DFT results

[GGA-PBEsol] Al1 Rh4 Zn3 (No. 229): formation energy = -0.58 eV/atom
[r²SCAN] B1 Mg3 N3 (No. 123): formation energy = -0.99 eV/atom
[r²SCAN+rVV10] K2 Se5 (No. 12): formation energy = -0.70 eV/atom
[r²SCAN+rVV10] low-temperature triclinic IrTe₂: formation energy = -0.31 eV/atom
[optB86b-vdW] Cs1 Mo3 S3 (No. 176): formation energy = -0.90 eV/atom
[r²SCAN+rVV10] CdTe (Pa-3): formation energy = -0.46 eV/atom; vs experimental value: CdTe (F-43m): formation enthalpy -102 kJ/mol (298 K)
[r²SCAN] Be2GaC (P-3m1): formation energy = 0.00 eV/atom
[r²SCAN] CaAl2Si2-type BaMg2As2 (P-3m1): formation energy = -1.15 eV/atom
[optB88-vdW] Ge1 In1 P1 Se6 Ti1 (No. 146): formation energy = -0.47 eV/atom
[r²SCAN] As6 Mo1 Si12 (No. 148), without spin polarization: formation energy = 0.16 eV/atom
[vdW-DF-cx] Pb2S3 (R-3m): formation energy = -0.25 eV/atom
[r²SCAN] Al2 Mg1 P4 Si1 (No. 111): formation energy = -0.57 eV/atom
[HSE06] Cu4 Ga4 P12 Se4 Si7 (No. 1): formation energy = -0.39 eV/atom
[r²SCAN] Al1 La1 Li2 Se4 (No. 121): formation energy = -1.60 eV/atom
[r²SCAN] La6Ni6P16S (Cm): formation energy = -1.04 eV/atom
[r²SCAN+rVV10] Na3NbO4 (C2/m): formation energy = -2.47 eV/atom